[HSE06 hybrid DFT] C₇H₁₁LaN₁₀O₆ in I2₁2₁2₁: calculated energy gap = 4.70 eV
[HSE06 hybrid DFT] NdCsS₂ in R3̄m (remark: 4f levels left out): calculated energy gap = 3.00 eV
[HSE06 hybrid DFT] NaGeCl₃ in P2₁/c: calculated energy gap = 4.30 eV
[r2SCAN+U] Fe₂ZnCuBa₂F₁₄ in C2/c: calculated energy gap = 3.20 eV
[HSE06 hybrid DFT] CaBi2O4 in R3m: calculated energy gap = 2.32 eV
[HSE06 hybrid DFT] Sr4Ce3PuN8 in R-3m: calculated energy gap = 1.47 eV
[GW (G0W0@r2SCAN)] perovskite KZnF3 in Pm-3m: calculated energy gap = 8.36 eV
[HSE06 hybrid DFT] AgYOSe in P4/nmm: calculated energy gap = 2.01 eV